First-principles data

Within PBEsol, the (101) surface plane of Ti$_{6}$CBi$_{2}$ (#139) (14.5 Å thick film) is found to have a work function Φ of 3.95 eV.
Within HSE06, the (010) surface plane of AlSr$_{2}$GeP (#11) (12.7 Å thick film) is found to have a surface energy per unit area of 0.86 J/m².
Within HSE06@PBE, the (010) surface plane of LiC$_{2}$HO$_{2}$ (#2) (9.4 Å thick film) is found to have an ionisation energy of 7.25 eV.
intermetallic LaAu$_{6}$ (#15) was studied in r2SCAN+SOC, where its DOS within ~0.4 eV of E$_{F}$ equals 0.377 states/eV per atom.
The (11$\bar{2}$0) surface plane of intermetallic Fe$_{2}$Co$_{3}$Ni$_{2}$ (#160) (6.2 Å thick film) was studied in EAM (force field), where its surface energy per unit area equals 2.06 J/m².
Within r2SCAN, a Bi substitutional on vanadium (site 1 of 3) in vanadium sulfide (V$_{5}$S$_{8}$) (#12) (1 out of 10) is found to have a total spin magnetic moment of the cell of 16 μB and a largest local magnetic moment (spin contribution) of 2.005 μB.
A neutral Li interstitial in CdGa4Bi4S (Cm) (30-atom cell) was studied in PBEsol, where its calculated HOMO-LUMO gap equals 0.000 eV.
VAu5 (P2/m) was studied in HSE06, where its mean atomic volume equals 17.4 Å3/atom.
Within r2SCAN, cesium thallium potassium sulfide (CsTl$_{3}$K$_{4}$S$_{4}$) (#6) is found to have an average electron effective mass of 0.66 m_e.
intermetallic TiMnIrZn (#216) was studied in PBEsol, where its formation energy equals -0.38 eV/atom.
The (110) surface plane of intermetallic PdAgZnIn (#216) (9.0 Å thick film) was studied in HSE06, where its calculated band gap equals 0.00 eV.
A neutral Ti-site vacancy in TiSiO$_{4}$ (#186) (36-atom cell, μ$_{i}$ = μ$_{i}$(pure element)) was studied in r2SCAN, where its E$_{f}$ equals 17.76 eV.
A neutral Pt-on-Pd antisite (site 3 of 5) in PtPd12Bi3 (P4/mmm) (32-atom cell) was studied in r2SCAN, where its average outward displacement of the defect's nearest neighbors equals 0.000 Å and its greatest distance moved by any host atom equals 0.014 Å.
The (110) surface plane of intermetallic CaMgLaAg (#99) (8.0 Å thick film) was studied in PBEsol, where its surface energy per unit area equals 0.80 J/m².
Within LDA (VWN), palladium mercury phosphide (Pd$_{5}$HgP) (#123) is found to have a DOS within ~0.4 eV of E$_{F}$ of 0.436 states/eV per atom.
Within LDA, barium strontium magnesium hydride (BaSrMgH$_{6}$) (#156) is found to have an average electron effective mass of 0.39 m_e.